First-principles data

Task: estimate the r2SCAN+rVV10 result for tetragonal Ag2BaGeS4(001) on top of cubic KCl(100).
Answer: W_sep 0.258 J m⁻², closest atomic contact across the interface 3.08 Å and interface dipole potential 0.989 eV

Q: What does r2SCAN+rVV10 give for hexagonal MoS2(0001) on top of hexagonal WS2(0001), coincidence cell 2?
A: The W_sep is 0.320 J m⁻², the closest atomic contact across the interface is 3.36 Å and the interface dipole potential is 0.0244 eV.

Task: estimate the r2SCAN+rVV10 with HSE06 band edges result for cubic Nb3Ge(100) on top of tetragonal ZnGa2S4(100) (remark: this method failed a lab check: a barrier's change between two metals on one substrate).
Answer: barrier height Φ_Bn 1.84 eV and barrier height Φ_Bp 1.73 eV

Q: What does r2SCAN+rVV10 with HSE06 band edges give for C49 ZrSi2(001) on top of monoclinic SrGa4O7(100), coincidence cell 2 (remark: this method failed a lab check: a barrier's change between two metals on one substrate)?
A: The barrier height Φ_Bn is 0.974 eV and the barrier height Φ_Bp is 3.40 eV.

Q: What does r2SCAN+rVV10 with HSE06 band edges give for orthorhombic PtO2(100) on rhombohedral YOF(0001)?
A: The barrier height for holes going from PtO2 to YOF is 0.838 eV and the barrier height for electrons going from YOF to PtO2 is -3.71 eV.

Task: estimate the r2SCAN+rVV10 result for tetragonal Ga2AsP(001) [zincblende (100)] on top of tetragonal SrTiN2(001).
Answer: W_sep 1.38 J m⁻², closest atomic contact across the interface 1.94 Å and interface dipole potential 2.73 eV

Task: estimate the r2SCAN+rVV10 result for rhombohedral CdCl2(0001) on top of trigonal CaSb2O6(10-11).
Answer: W_sep 0.344 J m⁻², closest atomic contact across the interface 2.25 Å and interface dipole potential 0.109 eV

Task: estimate the r2SCAN+rVV10 with HSE06 band edges result for Cmcm ZrSi2(010) on R-3m LaCuO2(01-12) (remark: this method failed a lab check: a barrier's change between two metals on one substrate).
Answer: barrier height Φ_Bn 1.55 eV and barrier height Φ_Bp 2.27 eV

Task: estimate the r2SCAN+rVV10 result for face-centered cubic Pt(111) on top of monoclinic Cu2SiS3(010) (remark: this method failed a lab check: work of separation).
Answer: W_sep 2.12 J m⁻²

Task: estimate the r2SCAN+rVV10 with HSE06 band edges result for the HfTe2/single-layer GeS junction (remark: this method failed a lab check: a barrier's change between two contacts, against spectra).
Answer: barrier height Φ_Bn 1.68 eV and barrier height Φ_Bp 0.716 eV

Q: What does r2SCAN+rVV10 with HSE06 band edges give for monoclinic HfO2(11-1) on tetragonal InGaSb2(100) [zincblende (110)]?
A: The barrier height for holes going from HfO2 to InGaSb2 is -3.32 eV and the barrier height for electrons going from InGaSb2 to HfO2 is 2.24 eV.

Task: estimate the r2SCAN+rVV10 with HSE06 band edges result for CdPSe3 on MoTe2.
Answer: barrier height for electrons going from MoTe2 to CdPSe3 -0.150 eV